- a stack of orthorhombic Hf0.5Zr0.5O2 between TiN(111) electrodes, interface 1: DFT-PBEsol (remark: one small model of the interface; the same calculation in HSE06 failed its lab check on electron barriers) hole barrier from the Fermi level to the oxide's VBM 3.49 eV
- stack of monoclinic HfO2(010) between W(110) electrodes with 5.6 more O per nm², interface number 2: LAK (remark: one small model of the interface; the same calculation in HSE06 failed its lab check on electron barriers) hole barrier from the Fermi level to the oxide's VBM 3.15 eV
- a-SiO2 sandwiched between two Pt(111) electrodes, interface number 2: DFT-HSE06 (remark: one small model of the interface; run without spin; this method failed its lab check on electron barriers) hole barrier from the Fermi level to the oxide's VBM 3.39 eV
- stack of monoclinic HfO2(010) between TiN(001) electrodes with 3.7 more O per nm², interface number 2: DFT-r2SCAN (remark: one small model of the interface; the same calculation in HSE06 failed its lab check on electron barriers) hole barrier from the Fermi level to the oxide's VBM 2.87 eV
- a-Al2O3 sandwiched between two Mo(110) electrodes, interface number 1: LAK (remark: one small model of the interface; the same calculation in HSE06 failed its lab check on electron barriers) hole barrier from the Fermi level to the oxide's VBM 2.86 eV
- symmetric TiN(001)/a-Al2O3/TiN(001) capacitor structure, interface number 2: DFT-r2SCAN (remark: one small model of the interface; the same calculation in HSE06 failed its lab check on electron barriers) hole barrier from the Fermi level to the oxide's VBM 3.60 eV
- stack of monoclinic HfO2(010) between Mo(110) electrodes, interface number 1: LAK (remark: one small model of the interface; the same calculation in HSE06 failed its lab check on electron barriers) hole barrier from the Fermi level to the oxide's VBM 3.54 eV
- symmetric TaN(001)/a-Al2O3/TaN(001) capacitor structure, interface number 2: DFT-HSE06 (remark: one small model of the interface; this method failed its lab check on electron barriers) hole barrier from the Fermi level to the oxide's VBM 4.52 eV
- stack of orthorhombic Hf0.5Zr0.5O2 between W(001) electrodes with 6.0 more O per nm², interface number 2: DFT-PBEsol (remark: one small model of the interface; the same calculation in HSE06 failed its lab check on electron barriers) hole barrier from the Fermi level to the oxide's VBM 2.47 eV
- symmetric TiN(001)/a-Ta2O5/TiN(001) capacitor structure, interface number 2: LAK (remark: one small model of the interface; the same calculation in HSE06 failed its lab check on electron barriers) hole barrier from the Fermi level to the oxide's VBM 3.26 eV
- stack of monoclinic ZrO2(010) between TiN(001) electrodes with 5.5 more O per nm², interface number 2: LAK (remark: one small model of the interface; the same calculation in HSE06 failed its lab check on electron barriers) hole barrier from the Fermi level to the oxide's VBM 2.73 eV